Computed values

- FePt6Zn (space group P4/mmm): r2SCAN sizes of spin moments (with spin-orbit coupling, Fe) 3.53 μB, net spin moment (with spin-orbit coupling) 4.52 μB per formula unit
- PtGd3 (space group Pnma, orthorhombic): r2SCAN sizes of spin moments (with spin-orbit coupling, Gd) 7.24 μB, net spin moment (with spin-orbit coupling) 23.59 μB per formula unit
- MoCs2I5Br (space group I4mm, tetragonal): r2SCAN+U+rVV10 sizes of spin moments (with spin-orbit coupling, Mo) 2.29 μB
- Fr2PuO2Br4 (space group P21/c): r2SCAN+U sizes of spin moments (with spin-orbit coupling, Pu) 1.51 μB, net spin moment (with spin-orbit coupling) 1.86 μB per formula unit